Simulation summary

HSE06 predicts that cobalt at the silicon position in 4H-SiC (P6$_{3}$mc, hexagonal) (4H polytype, charge -2, spin 3/2, on the hexagonal site of Si, about C3v symmetry, nucleus: C with 4 Si at 1.87 to 1.90 Å, 4.77 Å from the atom with the most spin, mean of 9 alike) has a principal ¹³C hyperfine value (smallest in size) of 1.91 MHz, a principal ¹³C hyperfine value (middle in size) of 1.93 MHz, a principal ¹³C hyperfine value (largest in size) of 3.18 MHz and a core-polarization part of the isotropic ¹³C hyperfine coupling of -0.24 MHz.